According to GGA-PBEsol, rhombohedral FeCo₄Ni₂ (space group R3m) has an enthalpy of formation of 0.0 eV/atom. At the SevenNet-0+D3(BJ) (machine-learned potential) level, trigonal Ca₂HgO₃ (space group P-3m1) (remark: without LO-TO splitting) shows an ω_max(Γ) of 454 cm⁻¹. According to MACE-MPA-0 (machine-learned potential), trigonal Pb₃HfTiMnO₉ (space group P3m1) has a lowest Γ-point phonon frequency excluding acoustic modes (imaginary reported as negative) of -51.47 cm⁻¹. At the GGA-PBEsol level, trigonal TaHf₇N₄ (space group P3m1) ((0001) in-plane biaxial strain of +1.6%) shows an average volume per atom of 15 Å³/atom. At the r²SCAN level, rhombohedral InGa₃BAs₅ (space group R3m) (under 2 GPa) shows a near-Fermi-level density of states (DOS, window half-width ≈ 0.2 eV) of 0.026 states/eV per atom. According to GGA-PBEsol, Cs2LiBiCl6 (space group Fm-3m) has a ρ of 3.995 g cm⁻³, a mean nearest-neighbour distance of 2.800 angstrom, an a-axis length of 10.49 angstrom and an avg. NN distance at the Bi site (6 neighbors) of 2.690 angstrom. According to GGA-PBEsol, monoclinic WCo₄Rh₄ (space group Cm) ((100) in-plane biaxial strain of +1%) has an a-axis length of 11.10 angstrom, a length of lattice vector b of 3.668 angstrom, a lattice parameter c of 7.884 angstrom, a ρ of 12.22 g cm⁻³, a mean nearest-neighbour distance of 2.563 angstrom and a minimum first-shell distance around Rh of 2.551 angstrom. According to r2SCAN+rVV10, hexagonal Sr₂NiPd (space group P6₃/mmc) has a magnetization M of 0.1 μB/atom.